First-principles data

Ti₂LaKO₆ in I4̄2m | GGA-PBEsol | formation enthalpy -3.09 eV/atom
WLiKCl₆ in F4̄3m | GGA-PBE (remark: doubtful: it includes the strain energy of another functional's geometry) | formation enthalpy -1.23 eV/atom
ZrGeSi in C2/c | PET-OMat-S (machine-learned potential) | formation enthalpy -0.55 eV/atom
SnSiO4 in Cc | GGA-PBE | formation enthalpy -2.04 eV/atom
Ga₃Ni₂ in P3̄m1 | SCAN | formation enthalpy -0.46 eV/atom
SnO₂ in P3₁21 | rSCAN (remark: doubtful: it includes the strain energy of another functional's geometry) | formation enthalpy -1.48 eV/atom; vs expt.: SnO2 (tetragonal, P42/mnm): formation enthalpy = -577.63 kJ/mol (298 K)
LuLaO₃ in P3m1 | GGA-PBE | formation enthalpy -3.40 eV/atom
ZrGe₂Si₃N₈ in C2 | SevenNet-0 (machine-learned potential) | formation enthalpy -0.68 eV/atom
SnTiSr₂O₆ in Pmm2 | revTPSS (remark: doubtful: it includes the strain energy of another functional's geometry) | formation enthalpy -2.74 eV/atom
Hg₂BaAs₂ in I4/mmm | PBE+D3+SOC (remark: doubtful: it includes the strain energy of another functional's geometry) | formation enthalpy -0.39 eV/atom
NbTaAg₂O₆ in R3 | DFT-LDA (remark: doubtful: it includes the strain energy of another functional's geometry) | formation enthalpy -2.27 eV/atom
Zr₃Hf₂O₁₀ in R3̄m | MACE-MPA-0 (machine-learned potential) | formation enthalpy -3.54 eV/atom
Al4Ta3C6 in R-3m | DFT-LDA (remark: doubtful: it includes the strain energy of another functional's geometry) | formation enthalpy -0.31 eV/atom
In4GaAlN6 in Cm | r2SCAN meta-GGA (remark: doubtful: it includes the strain energy of another functional's geometry) | formation enthalpy -0.37 eV/atom
Cs2FBr in Fm-3m | SevenNet-l3i5 (machine-learned potential) | formation enthalpy -2.10 eV/atom
TiAs in Fm3̄m | r2SCAN meta-GGA | formation enthalpy -0.96 eV/atom; vs expt.: TiAs (P63/mmc): formation enthalpy = -149.7 kJ/mol